GaBa<sub>2</sub>Te<sub>4</sub> (P2<sub>1</sub>/m, #11), bismuth on the tellurium site (site 2 of 3), substituted fraction x = 1/16 / DFT-r2SCAN (remark: doubtful: the k-mesh, or the interpolation on it, may be too coarse) / electronic DOS in a window of about ±0.4 eV centered on the Fermi energy 0.267 states/eV per atom
GaY<sub>4</sub>AsS<sub>2</sub> (P2/m, #10) / r2SCAN+D3(BJ)-ATM / electronic DOS in a window of about ±0.4 eV centered on the Fermi energy 0.283 states/eV per atom
Cr<sub>3</sub>WNb<sub>4</sub>N<sub>4</sub> (Amm2, #38) / DFT-PBEsol / electronic DOS in a window of about ±0.4 eV centered on the Fermi energy 0.371 states/eV per atom
Pt3Au (R-3m) / r2SCAN+SOC / electronic DOS in a window of about ±0.4 eV centered on the Fermi energy 1.028 states/eV per atom
W<sub>2</sub>VCN<sub>2</sub> (P-6m2, #187), neutral vacancy on the vanadium sublattice, 24-atom host supercell / r2SCAN+rVV10 / electronic DOS in a window of about ±0.4 eV centered on the Fermi energy 0.321 states/eV per atom
Mo<sub>2</sub>WTaSe<sub>8</sub> (Imm2, #44), gallium on the molybdenum site, substituted fraction x = 1/4 / rev-vdW-DF2 (remark: doubtful: the cells may differ in a second way, such as a distortion that only some of them made, so their differences needn't come from the stated change) / electronic DOS in a window of about ±0.4 eV centered on the Fermi energy 0.472 states/eV per atom
ZnY<sub>4</sub>Se<sub>3</sub> (I4/mmm, #139), chlorine on the selenium site (site 1 of 2), substituted fraction x = 1/12 / HISS / electronic DOS in a window of about ±0.4 eV centered on the Fermi energy 0.319 states/eV per atom
AlNi<sub>2</sub>Si<sub>3</sub> (C222<sub>1</sub>, #20) / DFT-r2SCAN / electronic DOS in a window of about ±0.4 eV centered on the Fermi energy 0.183 states/eV per atom
PdBaP (P-6m2, #187), neutral barium-on-palladium antisite defect, 24-atom host supercell / DFT-HSE06 (remark: doubtful) / electronic DOS in a window of about ±0.4 eV centered on the Fermi energy 0.281 states/eV per atom
Ti8Mo4NiRh3 (Pm-3m) / MS-PBEl / electronic DOS in a window of about ±0.4 eV centered on the Fermi energy 0.729 states/eV per atom
Al<sub>4</sub>Pt<sub>3</sub>IrCa<sub>2</sub> (P-4m2, #115), neutral aluminum interstitial, 30-atom host supercell / DFT-r2SCAN / electronic DOS in a window of about ±0.4 eV centered on the Fermi energy 0.389 states/eV per atom
Mg<sub>5</sub>Sr (P6/mmm, #191), lead on the magnesium site (6-fold site), dopant: Pb, 1.67% / MS-PBEl / electronic DOS in a window of about ±0.4 eV centered on the Fermi energy 0.535 states/eV per atom